Simulation summary

1. MgLa<sub>2</sub>Ga<sub>2</sub>, (100) thin film, approximately 8 Å thick, indexed in the ordered unit cell, with Al on the outermost Ga sites: LDA work function φ 3.10 eV
2. Sc5Al3 (P4/mmm), (110) surface, 11.0 Å film: LDA work function φ 2.99 eV
3. NbW<sub>2</sub>Mo<sub>8</sub>(0 0 1) (C2/m, #12), 11.9 Å thick layer: vdW-DF2 work function φ 4.34 eV
4. Ta<sub>2</sub>SnSe<sub>4</sub>(1 0 0) (Imm2, #44), 3.4 Å thick layer: r²SCAN work function φ 4.65 eV